DFT results

Formula  Symmetry  Case  Theory  Remark  Result
Si-N bond cleavage in Si(NHSiH3)2(OH)-NHSiH3 (silicon nitride cluster model) by CH3COOH in water  -  associative pathway, 3 additional explicit waters, etchant concentration 1 mol/L  ωB97M-V/SMD//B3LYP-D4  this method missed its lab check; ωB97M-V's Si-N barriers are far below those from measured etch rates  gas-phase electronic part of the Gibbs energy barrier at 25 °C 17.3 kJ/mol; continuum solvation part of the Gibbs energy barrier at 25 °C -33.2 kJ/mol; zero-point part of the Gibbs energy barrier at 25 °C 12.5 kJ/mol; thermal enthalpy part of the Gibbs energy barrier at 25 °C -2.3 kJ/mol; entropic (-TΔS) part of the Gibbs energy barrier at 25 °C 60.4 kJ/mol
a-In-Ga-O (cation ratio In:Ga = 1:2)  -  O atom (bonded to 1 In and 2 Ga at 1.83 to 2.12 Å) (the higher in coupling of 2 such), non-defective cell, melt-quench realization 3  r2SCAN with semicore states  such values missed their lab check; a learned potential made the glass  quadrupole coupling C_Q of ¹⁷O 4.86 MHz
sublimation Al2(C5H10N)2(Me)4(s) → Al2(C5H10N)2(Me)4(g) (C5H10N has SMILES [NH-]C1CCCC1)  -  crystal of discrete molecules, P41212, 4 f.u. per primitive cell  r2SCAN-D4//rev-vdW-DF2  the same calculation in rev-vdW-DF2 missed its lab check on differences between like compounds  static sublimation energy (no vibrations) 111.2 kJ/mol; sublimation enthalpy at 298 K 108.2 kJ/mol; D4 dispersion part of the static sublimation energy 74.0 kJ/mol
α-cristobalite SiO2(101) slab with 4.9 single Si–OH groups per square nanometer of surface  -  reaction O-W(NtBu)2(NMe2)* + H2O + H2O → O-W(NtBu)2(OH)* + HNMe2 + H2O (co-reactant's ligand exchange; following O-H* + W(NtBu)2(NMe2)2 → O-W(NtBu)2(NMe2)* + HNMe2; the grafted W is bonded to one O of the surface), lateral cell size 1.63 nm²  r2SCAN+rVV10  this method missed its lab check on barriers  activation barrier (from the adsorbed state) 0.22 eV; transition-state energy (relative to the separated reactants) -0.41 eV; reverse barrier (from the adsorbed products) 1.05 eV; overall barrier (largest rise from any state to a later one, desorption included) 1.56 eV
solid Pd(C12H28NP2Te2)2 (C12H28NP2Te2 has SMILES CC(C)P(=[Te])(N=P([Te-])(C(C)C)C(C)C)C(C)C)  -  molecular solid, space group: P-1, formula units per primitive cell: 1  rev-vdW-DF2  -  lowest optical phonon wavenumber at Γ 33 cm-1
amorphous Ga-Zn oxide (Ga:Zn = 1:1)  -  O atom (neighbours Ga at 1.80 Å (which has 4 O), Zn at 1.98 Å (4 O), Ga at 2.02 Å (5 O)), defect-free, quenched sample 6, 1 eV broadening, energy scale calibrated to ZnO's measured peak  LAK with a full core hole on r2SCAN geometries  not checked against measurements; a learned potential made the glass  peak cross-section of the O K-edge absorption (1st of 3 peaks) 1.03 Mb; peak cross-section of the O K-edge absorption (2nd of 3 peaks) 0.70 Mb; peak cross-section of the O K-edge absorption (3rd of 3 peaks) 0.63 Mb
(0001) surface of β-Si3N4 bearing 6.0 NH2 and 6.0 NH per square nanometer  -  band of the symmetric Hf-N stretch of NH2 bonded to Hf (one mode per cell) at the reacting site after the step N-Hf(NH2)(NEtMe)2* + NH3 → N-Hf(NH2)2(NEtMe)* + HNEtMe (earlier: Hf(NEtMe)4 binds at N-H and loses NEtMe as HNEtMe, then NH3 replaces the grafted group's NEtMe with NH2, releasing HNEtMe), A_cell = 1.5 nm²  rev-vdW-DF2  the product may have lower forms  mean length of the stretching bonds 2.058 Å
Si(100)-(2×1), with one F on each dimer atom  -  C atom (bonded to 3 H and Al; one of 2 alike) of intact adsorbed AlMe2Cl, coverage 0.85 per nm²  PBEsol ΔSCF on r2SCAN+rVV10 geometries  not checked against measurements; at best metastable, as a reacted form is lower  core-level C 1s binding-energy shift (relative to C bonded to 3 H and Al in gaseous AlMe2Cl) -0.86 eV
wurtzite GaN alloyed with Ca and Zr at 16.7% and 16.7% of the cation sites, respectively  -  (0001) film, +2% biaxial strain, Ga32Ca8Zr8N48 SQS cell, homogeneous polarization switching via the h-BN-like structure  PBEsol  the same calculation in r2SCAN+rVV10 missed its lab check; real films switch at far lower fields  intrinsic coercive field from the path's steepest slope (forward) 19.5 MV/cm; intrinsic coercive field from the path's steepest slope (backward) 19.6 MV/cm
Ge1 Lu1 Pd1  Imm2  DFT-r2SCAN optimised structure, a0 < c0 < b0  r2SCAN+SOC  -  product ρλ of resistivity and mean free path (constant mean free path, along a) 14.8 ×10⁻¹⁶ Ω m²; product ρλ of resistivity and mean free path (constant mean free path, along b) 46.7 ×10⁻¹⁶ Ω m²; product ρλ of resistivity and mean free path (constant mean free path, along c) 39.6 ×10⁻¹⁶ Ω m²; product ρλ of resistivity and mean free path (constant mean free path, from the conductivity's mean over directions) 26.2 ×10⁻¹⁶ Ω m²
C on O's site with added H near the interface of amorphous SiO2 on amorphous InGaZnO4  -  2.5 Å into the amorphous InGaZnO4 from interface 2  TASK  one site in one model; a metastable level in HSE06; the glass itself may hold the carrier; the passivant doesn't stay bonded at the defect; includes a wider rearrangement of the stack; an unsure charge correction; the same calculation in HSE06 missed its lab check  transition level above valence band of amorphous InGaZnO4 (+7/+6) 2.23 eV
Nb diffusion along the Σ7 (321)[-111] symmetric tilt grain boundary in bcc Mo  -  -  r2SCAN  this method missed its lab check; may depend on the cell's width  migration barrier of the Nb interstitial or interstitialcy (along [1-45]) 3.14 eV
hydroxylated monoclinic HfO2(-111), with 2.3 terminal OH and 2.3 bridging OH per nm²  -  reaction O-H* + InCl3 → O-InCl2* + HCl (first ligand exchange), 1.31 nm² cell  r2SCAN+rVV10  -  length of the new In-O bond in the product 2.00 Å
Cl at the coincidence boundary between Ru (0001) and hexagonal wurtzite AlN (000-1) terminated by N  -  solute coverage 1 atom per 0.76 nm², 4:3 coincidence cell, 30° rotation, AlN strained 0.5% and 0.5%  PBEsol  not checked against measurements; an idealized interface, with no sites tried inside the AlN  segregation energy from a substitutional site in bulk Ru (negative if bound) (most stable site) -2.10 eV
Si-doped GaAlAs2 (P-4m2, 1.4×10²¹ cm⁻³, 12.5% of Ga sites substituted)  -  ordered alloy phase, periodic dopants in the neutral charge state, undoped r2SCAN lattice vectors, spin-orbit effects omitted  r2SCAN  the same calculation in HSE06 missed its lab check; the sampled k-points may miss some valleys  Fermi level above the valence band edge 1.882 eV; rise of the absorption edge 0.387 eV; optical effective mass of the electrons 0.368 m_e; unscreened plasma energy 2.26 eV
the gas-phase ligand exchange Ga(C2H5)2F + Zn(C2H5)2 → Ga(C2H5)3 + Zn(C2H5)F  -  -  ωB97M-V//ωB97X-D3(BJ)  not checked against measurements  reaction enthalpy at 298 K 13.6 kJ/mol; Gibbs energy of reaction at 100 °C and 1 bar 17.3 kJ/mol; Gibbs energy of reaction at 200 °C and 1 bar 18.3 kJ/mol; Gibbs energy of reaction at 300 °C and 1 bar 19.2 kJ/mol; Gibbs energy of reaction at 400 °C and 1 bar 20.2 kJ/mol